First-principles data

stannite copper cadmium tin selenide, -1.6% biaxial strain in the (001) plane by DFT-PBEsol -> strain normal to the (001) plane 2.155 %
Zn2SSe [P-4m2], +1% biaxial strain in the (001) plane by DFT-PBE -> strain normal to the (001) plane -1.150 %
Cu2CoMnO4 [I-4m2], -0.5% biaxial strain in the (001) plane by DFT-PBEsol -> strain normal to the (001) plane 0.713 %
HfNbCN [P4/mmm], +1.5% biaxial strain in the (001) plane by DFT-PBEsol -> strain normal to the (001) plane -0.633 %
HfGeSi4N8 [I-4], -1.5% biaxial strain in the (001) plane by DFT-PBE -> strain normal to the (001) plane 2.275 %
B2AsSb [P-4m2], +1% biaxial strain in the (001) plane by DFT-PBE -> strain normal to the (001) plane -0.530 %
BaSrHfSnO6 [P42/mmc], -1.5% biaxial strain in the (001) plane by DFT-PBEsol -> strain normal to the (001) plane 0.830 %
Ti4Nb3Al9 [P4/mmm], -3% biaxial strain in the (001) plane by DFT-PBEsol -> strain normal to the (001) plane 2.927 %
HZO [P-4m2], -3% biaxial strain in the (001) plane by DFT-PBEsol -> strain normal to the (001) plane 1.540 %
CoNiSi4 [P4/mmm], -3% biaxial strain in the (001) plane by DFT-PBEsol -> strain normal to the (001) plane 3.923 %
CdAs2 [I4122], +1% biaxial strain in the (001) plane by DFT-PBEsol -> strain normal to the (001) plane -0.824 %
La3FeAl2O9 [P4/mmm], +0.8% biaxial strain in the (001) plane by DFT-PBEsol -> strain normal to the (001) plane -0.561 %